Simulation summary

Q: What does r²SCAN give for an O atom (bonded to 2 In and 1 Ga; 2.95 Å from the defect) at an O vacancy holding two H (charge 0; as two H on metals; the missing O was bonded to 2 In and 2 Zn; nearest metals Zn at 1.8 Å, Zn at 2.0 Å, In at 2.2 Å, Ga at 3.4 Å and Ga at 3.5 Å) in amorphous phase of InGaZnO<sub>4</sub> (270 K/ps quench) (remark: such values missed their lab check; a learned potential made the glass; includes a lasting rearrangement of the glass)?
A: The ¹⁷O quadrupolar coupling constant C_Q is 4.72 MHz and the electric field gradient asymmetry parameter is 0.26.